{"formula": "triclinic C₁₆H₁₅IN₂", "sg": "P1̄, triclinic", "xc": "r2SCAN+rVV10", "average partial charge on carbon by Bader partitioning [e]": 0.12, "average partial charge on hydrogen by Bader partitioning [e]": 0.10, "average partial charge on nitrogen by Bader partitioning [e]": -1.35, "average partial charge on iodine by Bader partitioning [e]": -0.73}
{"formula": "hexagonal RhCu₃Ga₃", "sg": "P6₃/m, hexagonal", "xc": "r2SCAN", "ħω_p (intraband, unscreened) [eV]": 5.28, "smallest principal Drude plasma energy ħω_p [eV]": 4.32, "lowest plasmon frequency [eV]": 16.24, "plasmonic figure of merit −ε′/ε″ at 633 nm": 0.18, "percentage of solar radiation absorbed by an opaque slab [%]": 37, "T_lum (film thickness 10 nm) [%]": 28}